Computed values

[WC] PbSn2SSe2 in P3m1, Bi substituting for Sn (next to 3 S and 3 Se), 25% Bi: calculated ε(lowest unoccupied) − ε(highest occupied) = 0.000 eV